Compound  Symmetry  Case  Functional  Principal ¹³C hyperfine value (smallest in size) [MHz]  Principal ¹³C hyperfine value (middle in size) [MHz]  Principal ¹³C hyperfine value (largest in size) [MHz]  Core-polarization part of the isotropic ¹³C hyperfine coupling [MHz]
diamond (carbon)  -  Be-Al pair (BeC–AlC), charge +1, spin 1, about C3v symmetry, nucleus: C with 3 C at 1.51 to 1.58 Å, 1 Be at 1.66 Å and 1 Al at 2.14 Å, 3.02 Å from the atom with the most spin, mean of 3 alike  HSE06  1.66  1.80  8.68  -2.72
4H-SiC  P63mc  C on Si's site next to Ga on Si's site, 4H polytype, charge 0, spin 1/2, on the hexagonal site of Si and the quasi-cubic site of Si, about Cs symmetry, nucleus: C with 4 Si at 1.88 to 1.89 Å, 2.97 Å from the atom with the most spin, mean of 2 alike  HSE06  1.55  1.87  21.4  -7.37